Computed values

two-atom system of uncharged N and Si in free space, best candidate found for the electronic ground state by scalar-relativistic r²SCAN -> ΔE from the lowest to the next-lowest electronic configuration found at R = 0.1 Å 0.26 eV, ΔE from the lowest to the next-lowest electronic configuration found at R = 0.125 Å 0.37 eV, ΔE from the lowest to the next-lowest electronic configuration found at R = 0.8 Å 0.03 eV
S at the Σ5 (210)[001] symmetric tilt grain boundary in fcc Ir, solute coverage 1.21 atoms/nm² by DFT-r2SCAN (remark: this method missed its lab check) -> E_seg at the most stable site (reference: most stable site in bulk Ir, negative = bound) -2.00 eV
4H-SiC, (F_C + P_Si) complex, most favourable atomic arrangement for each defect charge by DFT-r2SCAN (remark: not checked against measurements) -> relaxation volume at charge +2, Fermi level at the top of the valence band 4.3 Å³, charge-state +2 relaxation volume, Fermi level pinned to the conduction band edge 5.0 Å³, ∂E^f/∂ε_biax, (001) plane, tensile ε > 0, q = +2, EF = VBM -197 meV/%, rate of change of the formation energy with uniaxial-stress tensile strain along [100], q = +2, Fermi energy at the valence band edge, lowest value over orientations -138 meV/%, upper limit over orientations of the formation energy vs. tensile strain slope, uniaxial stress along [100], charge +2, Fermi energy at the valence band edge -48 meV/%
the aqueous equilibrium [Co(H2O)6]²⁺ + CH4N2S ⇌ [Co(CH4N2S)(H2O)5]²⁺ + H2O, ligand, in any protonation state: thiourea by PBE0-D3(BJ)/SMD//B3LYP-D4 with 12 explicit outer waters (remark: the same calculation in ωB97M-V/SMD missed its lab check; the method's mean absolute error on like measurements is 2.2 log units; a structure keeps a stray imaginary mode) -> decadic logarithm of the complexation constant at 25 °C 0.1
Ni(CH3N(CH2)CH2CH(CH3)O)(dmap) adsorbed on Ni-terminated δ-Ni2Si(100) (axes b < a < c), dmap: 1-dimethylamino-2-propoxide by rev-vdW-DF2 -> minimum Ni(ads)-Ni(surf) bond distance 2.36 Å, smallest bond length between Ni of the adsorbate and Si of the surface 2.41 Å, smallest bond length between C of the adsorbate and Ni of the surface 2.00 Å, smallest bond length between O of the adsorbate and Si of the surface 1.77 Å, smallest bond length between O of the adsorbate and Ni of the surface 2.08 Å, smallest bond length between N of the adsorbate and Ni of the surface 2.06 Å
pseudomorphic W overlayer on Pt(111), 1-ML overlayer by r²SCAN+rVV10 (remark: the slab's magnetism may be an artefact) -> surface work function 5.66 eV, minimum interatomic distance between the first monolayer and substrate Pt 2.67 Å, q_Bader per atom (first layer) 0.41 e, layer-resolved Hirshfeld spin moment per atom of the top layer, absolute value 0.00 μB, surface d-band center vs. EF, top layer -0.05 eV
wurtzite ZnO (P63mc), vacancy of Zn, net spin 2 μB at charge 0 and 1 μB at charge -1 by HISS (remark: such values missed their lab check) -> FWHM at 0 K of the luminescence from electron capture by a centre of charge 0 0.48 eV
rutile TiO2 (No. 136), point defect H_i, charge +1, atom: Ti with 6 O at 1.86 to 2.11 Å and 1 H at 2.37 Å, 2.4 Å from the defect by HSE06 ΔSCF on r²SCAN geometries (remark: such values missed their lab check, which had only other elements) -> binding-energy shift of the Ti 2p photoemission peak from its position in the defect-free material -0.15 eV
SiCl2 on Si-terminated CoSi2(111) with 10.8 O atoms per nm² preadsorbed, 1.12 nm² of surface per periodic cell by rev-vdW-DF2 (remark: this method missed its lab check on clean surfaces; the surface itself rearranges; the layer rearranges into a lower form than its reference; an adsorbed state may be short-lived; the layer has a lower arrangement that the search missed; may include a further rebuilding of the surface) -> surface binding energy of the adsorbate, Eb (negative if bound) -1.26 eV, ΔΔE_ads vs. clean surface (positive = weaker binding) 0.99 eV
a-HfO2 (6.7 OH/nm²), HfCl4 adsorbed on a full inhibitor layer of acetylacetone (enol) (bound by Hacac + OH* → C5H7O2* + H2O; 3.3 per nm²), cell footprint 1.19 nm² by transition-state theory on ωB97M-V//r²SCAN+rVV10 (remark: not checked against measurements; one patch of a glass that a learned potential made; the adsorbed precursor has a lower state, perhaps behind a barrier; with estimated vibrations) -> log10 of the molecular desorption rate constant in s⁻¹ at 150 °C 10.9, log10 of the molecular desorption rate constant in s⁻¹ at 250 °C 12.4
amorphous 2:1:1 indium-gallium-zinc oxide, O atom (neighbours Ga at 1.83 Å (which has 4 O), Zn at 1.92 Å (3 O), Zn at 1.97 Å (3 O); 3.11 Å from the defect) at an O vacancy (charge +1; the missing O was bonded to 3 In and 1 Zn; nearest metals Zn at 1.9 Å, In at 2.0 Å, In at 2.4 Å, In at 2.7 Å and Zn at 3.5 Å) by HSE06 on r²SCAN geometries (remark: not checked against measurements; a learned potential made the glass; this form is never the stable one in HSE06) -> A_iso(¹⁷O) -38.8 MHz, ¹⁷O HFC tensor principal value of least magnitude -29.6 MHz, ¹⁷O hyperfine coupling Ayy (intermediate-magnitude principal value) -29.8 MHz, ¹⁷O hyperfine coupling Azz (largest-magnitude principal value) -56.9 MHz
bare Cu(111) surface, reaction AlHMe2 → AlHMe* + Me* (AlHMe2 = hydridodimethylaluminium), cell footprint 0.88 nm², gas pressure set to 10 Pa by transition-state theory on rev-vdW-DF2//r²SCAN+rVV10 (remark: this method missed its lab check on sticking probabilities; the product can fall back, so it assumes a further step that takes 1 s; with estimated vibrations) -> log10 of the net rate per site in s⁻¹ at 150 °C, for this reaction in the absence of competing ones -3.7, log10 of the net rate per site in s⁻¹ at 250 °C, for this reaction in the absence of competing ones -3.1, log10 of the net rate per site in s⁻¹ at 350 °C, for this reaction in the absence of competing ones -4.2, log10 of the net rate per site in s⁻¹ at 450 °C, for this reaction in the absence of competing ones -5.2
thermal ALD cycle RuCp2/purge/H2O/purge for Ru growth on Ru(10-15), doses: 10 Pa for 2 s then 100 Pa for 10 s, with 5 s purges by a mean-field microkinetic model on r²SCAN+rVV10//rev-vdW-DF2 (worse than guessing on published processes) (remark: this model missed its lab check; every site acts as a step edge in the model; the precursor already loosens a ligand as it lands; the model has no sink for the precursor's carbon, so any that stays limits growth; no growth of Ru, with solid C favoured; that may be false, as this functional puts deposition too far uphill) -> net growth per cycle of ruthenium at a deposition temperature of 100 °C 0.00 atoms/nm²
*SiH3Br → *SiH2Br + *H over W(110) by rev-vdW-DF2 (remark: it probably has a faster way to split) -> breaking Si-H bond distance at the TS 1.90 Å, TS imaginary mode frequency with a frozen slab (absolute value) 306 cm-1, transition-state net Bader charge of the adsorbate -0.73 e, ZPVE correction to the forward barrier height -0.03 eV
amorphous SiO2 with 4.1 OH per nm², reaction O-H* + AlMe3 → O-AlMe2* + CH4 (AlMe3 = trimethylaluminium) at a full inhibitor layer of bis(dimethylamino)dimethylsilane (bound by SiMe2(NMe2)2 + H* → SiC4H12N* + C2H7N; 2.1 per nm²), 1.45 nm² cell, gas at 10 Pa by transition-state theory on rev-vdW-DF2//r²SCAN+rVV10 (remark: not checked against measurements; one patch of a glass that a learned potential made; the slab has a lower form; with estimated vibrations) -> log10 of the net rate per site in s⁻¹ at 150 °C, for this reaction in the absence of competing ones -4.0, log10 of the net rate per site in s⁻¹ at 250 °C, for this reaction in the absence of competing ones -3.5, log10 of the net rate per site in s⁻¹ at 350 °C, for this reaction in the absence of competing ones -3.2
stepped H-covered Si(001)-(2×1) with SB steps of the rebonded type, reaction PH3(g) + H* → PH2* + H2(g) (exchange with a surface group; the two bonds swap partners) at a surface Si atom that is rebonded to a step, cell cross-section 4.73 nm² parallel to the surface by ωB97M-V//r²SCAN+rVV10 (remark: not checked against measurements) -> barrier height referenced to the adsorbed state 2.64 eV, apparent barrier referenced to separated reactants 2.31 eV, reverse activation barrier measured from the adsorbed final state 2.58 eV, overall barrier height, largest energy difference between any state and a later, higher one, counting desorption 2.64 eV
zeta′-Au5Sn, r2SCAN-relaxed structure by r²SCAN + Boltzmann transport with a constant mean free path (remark: this method missed its lab check; the mean Hall coefficient's sign depends on the scattering that is assumed; the bands' parts of the mean Hall coefficient nearly cancel, so unequal scattering could change even its sign) -> low-field ordinary Hall constant at 295 K for a field applied along the a direction (positive if hole-like) 0.674 ×10⁻¹⁰ m³/C, low-field ordinary Hall coefficient RH at 295 K for B ∥ c -0.097 ×10⁻¹⁰ m³/C, orientation-averaged normal Hall coefficient at 295 K (low field, negative for n-type conduction) 0.417 ×10⁻¹⁰ m³/C
amorphous Al2O3 with 7.2 OH per nm², reaction O-H* + Si2H6 → O-SiH2(SiH3)* + H2, 1.11 nm² cell by HSE06-D3(BJ)//r²SCAN+rVV10 (remark: not checked against measurements; includes a surface proton's move; one patch of a glass that a learned potential made; the slab has a lower form) -> reaction energy to the adsorbed products, relative to the separated reactants -0.46 eV, ΔE_rxn (separated reactants → separated products) -0.36 eV, reaction energy from the separated reactants to the separated products, with the surface annealed -1.15 eV, energy cost of desorbing the volatile by-product 0.10 eV
amorphous In-Zn oxide (In:Zn = 1:5), Zn atom (bonded to 4 O; 2.61 Å from the defect) at interstitial H (charge -1; as H on metal; nearest metals Zn at 1.7 Å, Zn at 1.9 Å, Zn at 2.3 Å, Zn at 2.6 Å and Zn at 3.1 Å) by HSE06 on r²SCAN geometries (remark: such values missed their lab check; a learned potential made the glass; usually not the lowest form at this charge) -> nuclear quadrupole coupling constant C_Q of ⁶⁷Zn -26.6 MHz
aluminum arsenide (AlAs), point defect K_i by DFT-HSE06 (remark: a lower state may be missing; this method missed its lab check) -> most positive stable charge state 1 e, lowest stable charge state 0.00 e
monoclinic Hf0.5Zr0.5O2, space group P21/c, doped with antimony (12.5% of cation sites) and containing 3.12% compensating oxygen vacancies, unstressed, disorder represented by a single Hf14Zr14Sb4O62 quasirandom cell by r²SCAN+rVV10 -> monoclinic β angle 98.6 degrees, cell volume divided by the number of cation sites 35.51 Å³
amorphous In-Ga-Zn oxide (In:Ga:Zn = 1:2:1), Ga atom (bonded to 4 O; 2.84 Å from the defect) at interstitial H (charge -1; as a hydroxyl; nearest metals Ga at 2.3 Å, Zn at 2.3 Å, In at 2.6 Å, Ga at 2.8 Å and Ga at 3.0 Å) by LAK on r²SCAN geometries (remark: such values missed their lab check; a learned potential made the glass; it may ionize in a larger cell; metals trap two of the electrons, and in HSE06 such forms are almost never as stable as charge +1) -> gallium-71 quadrupolar coupling C_Q -18.0 MHz
RuSn2 (I4/mcm), r2SCAN structure by LAK + Boltzmann transport with a constant mean free path (remark: not checked against measurements) -> three-axis average of the transverse orbital MR at a field-mean free path product of 100 T nm 2.2 %, three-axis average of the transverse orbital MR at a field-mean free path product of 1000 T nm 44 %, longitudinal Lorentz-force magnetoresistance Δρ/ρ0 (three-axis mean, B × mean free path = 100 T nm) 2.0 %, longitudinal Lorentz-force magnetoresistance Δρ/ρ0 (three-axis mean, B × mean free path = 1000 T nm) 27 %
bare Mo(110) surface, reaction Hf(NEtMe)4 → C12H31HfN4* + H* (by C-H scission; Hf(NEtMe)4 = tetrakis(ethylmethylamido)hafnium), cell footprint 1.12 nm², gas pressure set to 10 Pa by transition-state theory on optB88-vdW//r²SCAN+rVV10 (remark: r2SCAN+rVV10 missed its lab check on sticking probabilities; crowded by its periodic images) -> log10 of the net rate per site in s⁻¹ at 150 °C, for this reaction in the absence of competing ones 4.1, log10 of the net rate per site in s⁻¹ at 250 °C, for this reaction in the absence of competing ones 4.1, log10 of the net rate per site in s⁻¹ at 350 °C, for this reaction in the absence of competing ones 4.0, log10 of the net rate per site in s⁻¹ at 450 °C, for this reaction in the absence of competing ones 4.0
Ga substituting for one Rh atom at a depth of 4.3 Å in Al/Rh-terminated RhAl(110) by rev-vdW-DF2 (remark: this method missed its lab check on pure metals) -> substitution energy E_sub with GaH3 gas minus 3/2 H2 as the Ga reservoir and solid Rh as the Rh reservoir 1.52 eV
InGaZnO4 (amorphous, quench rate = 270 K/ps), O atom (bonded to 2 In and 1 Zn; 3.64 Å from the defect) at interstitial H (charge -1; as a hydroxyl; nearest metals Ga at 2.5 Å, Zn at 2.6 Å, Ga at 2.6 Å, In at 2.8 Å and Ga at 3.0 Å) by HSE06 on r²SCAN geometries (remark: such values missed their lab check; a learned potential made the glass; metals trap two of the electrons, and in HSE06 such forms are almost never as stable as charge +1; includes a lasting rearrangement of the glass; the sign means little, as η is near 1) -> ¹⁷O quadrupole coupling C_Q (eQV_zz/h) -5.59 MHz
amorphous 3:1:1 indium-gallium-zinc oxide, O atom (bonded to 2 In and 2 Zn at 1.88 to 2.26 Å), melt-quench model no. 3, without defects by LAK on r²SCAN geometries (remark: such values missed their lab check; a learned potential made the glass) -> ¹⁷O quadrupole coupling C_Q (eQV_zz/h) 2.22 MHz
RhSi(011) surface process RhF6* + SiH3* → RhF5* + SiH3F* (terminating layer Si, MnP-type crystal, axis order b < a < c) by harmonic transition-state theory on optB88-vdW//rev-vdW-DF2 (remark: the same calculation in rev-vdW-DF2 missed its lab check on barriers; only an estimate, as no saddle converged) -> log10 of the forward rate constant in s⁻¹ at 200 °C, per site at unit coverages 4.7, log10 of the forward rate constant in s⁻¹ at 300 °C, per site at unit coverages 6.1, log10 of the forward rate constant in s⁻¹ at 400 °C, per site at unit coverages 7.1, log10 of the reverse rate constant in s⁻¹ at 300 °C, per site at unit coverages -9.0
HfZrO4 (Pc), Ga on Hf's site, net spin 1 μB at charge 0 and 0 μB at charge -1 by DD-r²SCAN (remark: the same atoms are lower as another defect; such values missed their lab check) -> effective mode energy in charge state 0, one-dimensional 0/-1 configuration coordinate 29 meV, E(q = -1, Req of q = 0) − E(q = -1, Req of q = -1) 1.46 eV, Huang–Rhys factor in charge state -1, starting from the geometry of charge state 0 40, effective mode energy in charge state -1, one-dimensional 0/-1 configuration coordinate 32 meV, FWHM at 0 K of the luminescence from electron capture by a centre of charge 0 0.56 eV
zinc- and zirconium-codoped wurtzite AlN, with 8.33% and 8.33% of cation sites occupied, respectively, (0001) film, in-plane biaxial strain -1%, a single quasi-random Al40Zn4Zr4N48 configuration by DFT-PBEsol (remark: not checked against measurements) -> ε11^S (static, ⊥ c) 9.26, static relative permittivity εr along c at constant strain 12.25
gas-phase conversion of MoOCl4 to MoO(SiCl3)Cl3 via silylation by SiHCl3 with release of HCl by transition-state theory with Eckart tunneling on ωB97M-V//ωB97X-D3(BJ) (ωB97X-V for some structures) (remark: not checked against measurements) -> log10 k_HPL at 100 °C (k in cm³/molecule/s) -34.8, log10 k_HPL at 200 °C (k in cm³/molecule/s) -30.6, log10 k_HPL at 300 °C (k in cm³/molecule/s) -27.9, log10 k_HPL at 400 °C (k in cm³/molecule/s) -25.9
clean C54 TiSi2(001) surface, surface Si atom (bonded to 2 Si and 3 Ti, and to N of the adsorbate; level with the adsorbate-free surface's top heavy atom; one of 2 alike) beside intact adsorbed N2O, surface coverage 0.64 nm⁻² by r²SCAN+rVV10 (remark: the thin slab distorts; the surface is metastable, as it has a lower form; at best metastable, as a reacted form is lower) -> shortest Si–Si bond 2.49 Å, d_max(Si–Si) 2.59 Å, minimum bond distance r_min(Si–Ti) 2.52 Å, length of the longest silicon–titanium bond 2.84 Å, substrate–adsorbate bond distance d(Si–N) 1.77 Å